Simulation summary

DFT (r2SCAN) predicts that the (010) surface of YRuO3 (Pnma) (remark: may be polar) has a surface energy of 1.7 J/m².
DFT (r2SCAN) gives a (11-21)-oriented surface of ZrTi3 (#194) a surface energy of 2.1 J/m².
DFT (r2SCAN) predicts that a (0001)-oriented surface of K6MnS4 (#186) has a surface energy of 0.4 J/m².
r²SCAN+rVV10 predicts that a (01-18)-oriented surface of InSbTe3 (#160) has a surface energy of 0.3 J/m².